DFT results

Task: estimate the LDA result for rock-salt PbSe (Fm-3m) (+1.8% shear strain between [001] and [110]).
Answer: energy difference ΔE with respect to the unstrained lattice 0.562 meV/atom and τ_shear 0.370 GPa

Q: What does CAM-B3LYP give for CsAgCdO2 (C2/m)?
A: The frequency of the lowest Γ-point optical mode (negative values denote imaginary frequencies) is 20.24 cm^-1.

Task: estimate the PET-OMat-S (machine-learned potential) result for tetragonal Cd6SeTe5 (No. 115).
Answer: enthalpy of formation -0.48 eV/atom

Q: What does HSE06 give for NiAs-type aluminum arsenide (+1.2% (0001) biaxial strain)?
A: The frequency of the lowest Γ-point optical mode (negative values denote imaginary frequencies) is 155.7 cm^-1.